* Al2CuMg (Cmcm), r2SCAN structure, axes a < c < b: DFT (PBEsol) ballistic conductance per area (across the (111) plane) 0.659 ×10¹⁵ S/m²
* MgCu2-type SrAl2, r2SCAN structure: r2SCAN with spin–orbit coupling ballistic conductance per area (across the (001) plane) 0.583 ×10¹⁵ S/m², ballistic conductance per area (across the (110) plane) 0.559 ×10¹⁵ S/m², ballistic conductance per area (across the (111) plane) 0.543 ×10¹⁵ S/m²
* TiNiAs (Pnma), r2SCAN structure, axes b < a < c: DFT (PBEsol) ballistic conductance per area (across the (111) plane) 0.336 ×10¹⁵ S/m²
* LuCu2 (Imma), r2SCAN structure, axes a < b < c: HSE06 hybrid DFT ballistic conductance per area (across the (111) plane) 0.729 ×10¹⁵ S/m²